We ran r2SCAN on Sn-doped GaN (P63mc, 1.39% of N sites substituted, 6.1×10²⁰ cm⁻³) (periodic dopants in the neutral charge state, lattice vectors of the r2SCAN-relaxed undoped host, spin-orbit effects omitted) (remark: not checked against measurements) and found that its calculated Eg (undoped host) is 2.326 eV.

When HfS2, P-3m1 phase, with 4.17% of Hf replaced by Nb (6.2 × 10^20 cm^-3) (bulk layered crystal, periodic array of neutral dopants, at the undoped r2SCAN+rVV10 lattice, site symmetry 2/m, no spin-orbit coupling) is calculated with LAK on r2SCAN+rVV10 geometries (remark: not checked against measurements), the calculated Eg (undoped host) is 1.620 eV.

We ran TASK on r2SCAN+rVV10 geometries on 2H-WSe2 (P63/mmc) with 6.25% of the Se atoms replaced by Br (2.0×10²¹ cm⁻³) (layered bulk, neutral dopants in a periodic supercell, undoped r2SCAN+rVV10 lattice parameters, without SOC) (remark: not checked against measurements) and found that its calculated Eg (undoped host) is 1.395 eV.

We ran HSE06 on r2SCAN geometries on C-doped cubic BN (F-43m) with 3.12% of the B sites substituted (2.7×10²¹ cm⁻³) (non-SOC calculation, ordered array of charge-neutral dopants, undoped r2SCAN cell parameters, dopant point group 3m) (remark: not checked against measurements) and found that its calculated Eg (undoped host) is 5.785 eV and its calculated energy gap between the highest occupied and lowest unoccupied bands of the doped cell on the k-point mesh is 1.628 eV.